- N on O's site with added F near the interface of amorphous SiO2 on amorphous InGaZnO4 (model 2), 6.4 Å into the amorphous InGaZnO4 from interface 1: HSE06 (remark: one site in one model; includes a wider rearrangement of the stack; an unsure charge correction; a nearby site is lower; a lower state of another sort isn't counted; not checked against measurements) Eb(F) referenced to F interstitial 7.0 Å inside a-InGaZnO4, bound > 0, EF = EV of a-InGaZnO4 0.74 eV